{"formula": "CuCrO2", "sg": "Cmcm", "case": "at 6 GPa", "xc": "r2SCAN meta-GGA", "calculated band gap [eV]": 1.93, "measured": "CuCrO2 (R-3m) at ambient pressure: band gap = 3.2 eV"}
{"formula": "Ni-Au-Pd compound Ni3Au3Pd2", "sg": "C222, #21", "xc": "HSE06 hybrid DFT", "calculated band gap [eV]": 0.00}